DFT results

crystal	symmetry	method	result
monoclinic Zr<sub>2</sub>ZnGe<sub>2</sub>	No. 12	r²SCAN	4d-projected local density of states at the Fermi level per eV per zirconium atom 0.46; 3d-projected local density of states at the Fermi level per eV per zinc atom 0.008; 4s-projected local density of states at the Fermi level per eV per germanium atom 0.009; 4p-projected local density of states at the Fermi level per eV per germanium atom 0.056
tetragonal NbW<sub>5</sub>Mo<sub>2</sub>	No. 139	r²SCAN	DOS at E<sub>F</sub> with SOC 0.40 per eV per atom
CuMgMn3O8	C2/m	r2SCAN+U	effective mass of holes at 26° to the ab-plane normal 0.97 m0; hole mass along the b-axis 2.3 m0; hole effective mass at 6° from [10−1] 9.1 m0
tetragonal Ag<sub>2</sub>InSn	No. 123	r²SCAN	EFG V<sub>zz</sub> (Ag) 0.67 ×10²¹ V/m²; η<sub>Q</sub>(Ag) 0.11; EFG V<sub>zz</sub> (In) -0.19 ×10²¹ V/m²; η<sub>Q</sub>(In) 0.00; magnitude of the In quadrupole coupling constant 3.59 MHz; maximum indium nuclear quadrupole resonance (NQR) frequency 0.599 MHz
orthorhombic SrPu<sub>2</sub>Se<sub>4</sub>	No. 63	r2SCAN+rVV10	mean Bader atomic volume of strontium 20.0 Å^3; mean Bader atomic volume of plutonium 21.5 Å^3; mean Bader atomic volume of selenium 35.2 Å^3
orthorhombic RbZnCl<sub>3</sub>	No. 36	r2SCAN+rVV10	n-type DOS effective mass 0.43 m0; N<sub>C</sub> (300 K) 7e+18 per cm³; energy separation between the two lowest conduction bands 1.07 eV; effective hole mass 2.2 m0; hole DOS effective mass 4.4 m0; effective DOS N<sub>v</sub> (T = 300 K) 2.3e+20 per cm³
tetragonal Li<sub>6</sub>FeCl<sub>8</sub>	No. 139	r2SCAN+U shifted to the HSE06 gap	direct absorption edge (α = 10 μm⁻¹) 6.07 eV; absorption coefficient at 589 nm from direct transitions 0.00 per μm; ideal PCE at 0.5 μm absorber thickness (direct transitions only) 0.0 %
monoclinic CdIn<sub>2</sub>Se<sub>2</sub>S<sub>2</sub>	No. 5	r2SCAN+rVV10 shifted to the HSE06 gap	refractive index at 589 nm for light polarized along b 2.68; refractive index at 589 nm nearly normal to the ab plane 2.71; index of refraction at 589 nm along a principal axis tilted 8° from a 2.82
ZrS2	P21/m	r²SCAN	mean net atomic charge of Zr from Bader analysis 2.18 e; mean net atomic charge of S from Bader analysis -1.09 e
NaNi(SO4)F	C2/c	r2SCAN+U	EFG V<sub>zz</sub> (Na) 1.62 ×10²¹ V/m²; η<sub>Q</sub>(Na) 0.97; magnitude of the Na quadrupole coupling constant 4.08 MHz; maximum sodium nuclear quadrupole resonance (NQR) frequency 2.34 MHz; EFG V<sub>zz</sub> (Ni) -6.39 ×10²¹ V/m²; η<sub>Q</sub>(Ni) 0.26
monoclinic CaGa<sub>2</sub>MoO<sub>6</sub>	No. 15	r2SCAN+U	hole eff. mass (3° from c) 2.1 m0; hole mass along the b-axis 18 m0; hole effective mass at 3° from the normal to the bc plane 19 m0
rhombohedral La<sub>8</sub>Co<sub>3</sub>	No. 148	r²SCAN	heat of formation 0.04 eV per atom
monoclinic Na<sub>2</sub>Ca<sub>3</sub>B<sub>5</sub>O<sub>8</sub>(SO<sub>4</sub>)<sub>2</sub>(OH)<sub>2</sub>Cl	No. 15	r²SCAN	elastic stiffness constant C<sub>44</sub> 30.1 GPa; elastic stiffness constant C<sub>55</sub> 36.9 GPa; elastic stiffness constant C<sub>66</sub> 58.5 GPa; elastic stiffness constant C<sub>15</sub> 10.6 GPa; elastic stiffness constant C<sub>25</sub> -3.0 GPa; elastic stiffness constant C<sub>35</sub> 2.9 GPa
BaCo2Si2O7	C2/c	r2SCAN+U	EFG V<sub>zz</sub> (Ba) -10.9 ×10²¹ V/m²; η<sub>Q</sub>(Ba) 0.85; magnitude of the Ba quadrupole coupling constant 62.3 MHz; maximum barium nuclear quadrupole resonance (NQR) frequency 34.7 MHz
Na2CdSnSe2S2	C2	r2SCAN+rVV10 shifted to the HSE06 gap	calculated absorption edge offset above E<sub>g</sub> 0.15 eV; direct absorption edge (α = 10 μm⁻¹) 3.12 eV; absorption coefficient at 589 nm from direct transitions 0.00 per μm; ideal PCE at 0.5 μm absorber thickness (direct transitions only) 11.0 %
monoclinic Ba<sub>8</sub>SrPd<sub>4</sub>	No. 12	r²SCAN	ρλ along the worst axis 82.5 ×10⁻¹⁶ Ω m²; current spin polarization -7 %